Calculated properties

compound & space group & case & functional & remark & result \\
\hline
Ca$_{4}$MgN$_{6}$Si$_{2}$ & Fddd & - & r²SCAN & without LO-TO splitting & highest-frequency Γ mode without LO–TO splitting 939 cm⁻¹ \\
SrMgBiF & P4/nmm & electrons & r2SCAN + SOC & The undoped crystal's own electrons and holes change the coefficient by 10 μV/K or more up to 10¹⁸ per cm³ at 900 K, and the second set's often at heavier doping and lower temperature too. Those values hang on the gap, and on giving electrons and holes the same relaxation time. r2SCAN usually makes a gap too narrow. HSE06 gives these bands a gap of 0.78 eV & thermopower at 600 K for a doping level of 1e+18 cm⁻³ -485 μV K⁻¹; thermopower at 600 K for a doping level of 1e+19 cm⁻³ -296 μV K⁻¹; thermopower at 600 K for a doping level of 1e+20 cm⁻³ -158 μV K⁻¹; thermopower at 600 K for a doping level of 1e+21 cm⁻³ -65 μV K⁻¹ \\
MgBeS2 & Cm & holes & HSE06 + SOC & - & thermopower at room temperature for a doping level of 1e+18 cm⁻³ 555 μV K⁻¹; thermopower at room temperature for a doping level of 1e+19 cm⁻³ 359 μV K⁻¹; thermopower at room temperature for a doping level of 1e+20 cm⁻³ 176 μV K⁻¹; thermopower at room temperature for a doping level of 1e+21 cm⁻³ 62 μV K⁻¹ \\
TiSnS3 & Pnma & - & r2SCAN + SOC & The undoped crystal's own electrons and holes change the coefficient by 10 μV/K or more up to 10¹⁹ per cm³ at 600 K and up to 10²⁰ at 900 K, and the second set's often at heavier doping and lower temperature too. Those values hang on the gap, and on giving electrons and holes the same relaxation time. r2SCAN usually makes a gap too narrow. HSE06 gives these bands a gap of 0.82 eV & intrinsic electrical conductivity in the c direction divided by the relaxation time at room temperature 0.00088 ×10¹⁸ per Ω m s; intrinsic electrical conductivity in the c direction divided by the relaxation time at 600 K 0.091 ×10¹⁸ per Ω m s; intrinsic electrical conductivity in the c direction divided by the relaxation time at 900 K 0.52 ×10¹⁸ per Ω m s \\